Simulation summary

rutile SnO2 (space group P42/mnm), In on Sn's site next to Nb on Sn's site, charge +1, spin 1/2, about Cs symmetry, nucleus: Sn with 6 O at 2.01 to 2.18 Å, 2.18 Å from the atom with the most spin; hybrid DFT (HSE06) (remark: the isotropic part lacks core polarization); ¹¹⁹Sn isotropic hyperfine parameter: 102 MHz; anisotropic ¹¹⁹Sn hyperfine coupling constant b (A∥ = a + 2b): 5.48 MHz